- BaLaRu2Ge2 (P4mm), Ag substituting for Ru, 1 in 8: PBEsol ΔE_sub 0.85 eV
- Li4Mg2SiGe (Cmm2), neutral F_{i} center, relative to the pure elements, supercell of 32 atoms: r2SCAN E_form -3.81 eV
- W3VS6Se2 (Imm2): r2SCAN+D3(BJ) average DOS within approximately ±0.4 eV of the Fermi level 0.295 states/eV per atom
- Ba3SrNb2O9 (P-3m1), Na_{Ba} center (12-fold site), 1 out of 9: PBEsol M_tot per cell 1 μB, maximum local spin moment 0.130 μB
- Ag2NiGaF8 (Cmmm): HSE06 maximum local spin moment 1.696 μB
- HfPdNiAl (P6_3mc): PET-OMat-S (machine-learned potential) ΔHf -0.72 eV atom⁻¹
- Y2Zn5Si (P21/m), neutral O interstitial, 32-atom cell: PBEsol average DOS within approximately ±0.4 eV of the Fermi level 0.350 states/eV per atom
- wurtzite gallium monoarsenide, Bi_{As} center, 1 out of 24: r2SCAN lattice parameter a 4.011 Å, unit-cell parameter c 6.618 Å, mean distance between the dopant and its 4 nearest neighbours 2.648 Å, lattice volume change on a per-atom basis 1.444 %